When Al(C2H5)(acac) adsorbed on Al/Ir-terminated IrAl(110) (acac: acetylacetonate) is calculated with rev-vdW-DF2, the shortest bond from adsorbate Al to surface Ir is 2.51 Å, the shortest bond from adsorbate Al to surface Al is 2.75 Å, the shortest bond from adsorbate C to surface Ir is 2.21 Å, the shortest bond from adsorbate O to surface Al is 1.86 Å, the Al-C bond length within the adsorbate is 1.96 Å and the longest C-C bond length within the adsorbate is 1.54 Å.
When the gas-phase oxidative addition Ru(CO)4 + NH3 → RuH(NH2)(CO)4 is calculated with ωB97M-V//ωB97X-D3(BJ), the Eckart tunneling factor at the highest transition state (100 °C) is 3.5, the Eckart tunneling factor at the highest transition state (200 °C) is 2.1, the Eckart tunneling factor at the highest transition state (300 °C) is 1.6 and the Eckart tunneling factor at the highest transition state (400 °C) is 1.4.
We ran RPBE//r2SCAN+rVV10 on the reaction Mg(CH3CN)* + CH3CN(g) → Mg(CH3CN)2* at a top Mg atom (originally bonded to 5 Cl) on MgCl2(10-14) facet (cell area 1.56 nm²) (remark: not checked against measurements; a state may be metastable) and found that its reaction energy of the ligand's uptake is 0.10 eV.
When an O atom (bonded to 3 In and 1 Zn at 1.97 to 2.28 Å) in amorphous InGaZnO_x (In/Ga/Zn molar ratio 4/1/1) (defect-free, melt-quenched sample 4) is calculated with HSE06 on r2SCAN geometries (remark: such values missed their lab check; a learned potential made the glass), the quadrupole coupling C_Q of ¹⁷O is 1.56 MHz.
When the reaction [CHO2]* + HfCl4 → Cl* + [CHO2]HfCl3 at a full inhibitor layer of HCOOH (bound by HCOOH + OH* → CHO2* + H2O; 4.1 per nm²) on non-crystalline SiO2 with 4.1 surface OH groups per square nanometer (supercell area of 1.45 nm²) is calculated with optB88-vdW//r2SCAN+rVV10 (remark: not checked against measurements; one patch of a glass that a learned potential made; the slab has a lower form), the reaction energy (from the separated reactants to the adsorbed products) is -0.87 eV and the reaction energy (from the separated reactants to the separated products) is 0.22 eV.
We ran ωB97X-D3(BJ) on gaseous C2F4⁻ (doublet, anion of: tetrafluoroethylene) (remark: the ion is at best metastable) and found that its zero-point energy is 0.482 eV, its lowest harmonic wavenumber is 101 cm-1 and its highest harmonic wavenumber is 1276 cm-1.
When the fcc-Al(111)/C11b-WSi2(110) interface (bottom-to-top order, 7:3 surface-cell match, maximum strain 2.6%, 19° twist between close-packed rows of successive crystals) is calculated with RPBE (remark: the same calculation in r2SCAN missed its lab check; an idealized interface), the work of adhesion (between the lower Al and the upper WSi2) is 2.10 J/m².
We ran transition-state theory on rev-vdW-DF2//r2SCAN+rVV10 on the reaction Ru(C6H6)(chd) → Ru(chd)* + C6H6* (Ru(C6H6)(chd) = (benzene)(1,3-cyclohexadiene)ruthenium) at a full inhibitor layer of acetylacetone (enol) (bound by Hacac → C5H7O2* + ½ H2; 3.4 per nm²), less one molecule per cell, on bare (100) face of TiN (lateral cell area 1.78 nm², under 10 Pa of gas) (remark: not checked against measurements; from a constrained structure, not a true saddle; with estimated vibrations) and found that its log10 of the reverse rate constant in s⁻¹ (250 °C) is 6.2.